Crystal & Symmetry & Case & Functional & Result \\
\hline
AlNi2Li & P4/mmm & - & LDA & electronic density of states near the Fermi level (within about 0.2 eV) 0.405 states/eV per atom; mean carrier speed at the Fermi energy 4.939 10⁵ m/s \\
Ti3Nb3Ir2 & Pmm2 & - & WC+SOC & electronic density of states near the Fermi level (within about 0.2 eV) 0.872 states/eV per atom \\
Ni5Ca & P6/mmm & in the unit cell of GdNi5 & r2SCAN & electronic density of states near the Fermi level (within about 0.2 eV) 0.881 states/eV per atom; near-E_F spin polarization -68.80 %; largest on-site spin moment 0.569 μB \\
Pt4Pd5 & I4/mmm & - & PBEsol & electronic density of states near the Fermi level (within about 0.2 eV) 1.355 states/eV per atom \\